crystal  space group  functional  remark  result  observed
Ba<sub>3</sub>Tb<sub>2</sub>O<sub>5</sub>Cl<sub>2</sub>  No. 139  HSE06 hybrid DFT  4f levels left out  calculated smallest direct gap 4.94 eV  -
half-Heusler NbCoSn  -  HSE06 hybrid DFT  -  calculated smallest direct gap 1.68 eV  -
chromium titanium oxide (Cr<sub>3</sub>TiO<sub>4</sub>)  No. 65  r²SCAN+U  -  calculated smallest direct gap 0.89 eV  -
CdI2-type cobalt dioxide  -  r²SCAN+U  -  calculated smallest direct gap 1.78 eV  -
rubidium thallium bromide (RbTlBr<sub>3</sub>)  No. 123  HSE06 hybrid DFT  -  calculated smallest direct gap 3.02 eV  -
chalcopyrite copper aluminum sulfide  -  r²SCAN+rVV10  -  calculated smallest direct gap 2.23 eV  band gap = 3.5 eV (chalcopyrite, direct)
barium yttrium copper selenide (BaYCuSe<sub>3</sub>)  No. 63  HSE06 hybrid DFT  -  calculated smallest direct gap 2.12 eV; D<sub>calc</sub> 5.61 g/cm³; E<sub>compound</sub> − E<sub>competing</sub> phases -56 meV/atom  -
silver cadmium aluminum telluride (AgCd<sub>2</sub>AlTe<sub>4</sub>)  No. 121  HSE06 hybrid DFT  -  calculated smallest direct gap 1.76 eV; D<sub>calc</sub> 5.43 g/cm³; E<sub>compound</sub> − E<sub>competing</sub> phases 0 meV/atom  -